[DFT-PBEsol] Ta₃Al₄ intermetallic (Immm): density of states within about 0.2 eV of the Fermi level = 0.502 states/eV per atom